{"formula": "bare Co(0001)", "case": "ordered monolayer of the amine C6H7N (R-NH2 → RNH2*, R = phenyl), 3.17 molecules per nm², 1 per cell", "xc": "rev-vdW-DF2", "remark": "not checked against measurements; uncertain by about 0.2 μB", "m_spin(coated FM slab) − m_spin(uncoated FM slab) [μB per molecule]": -0.3}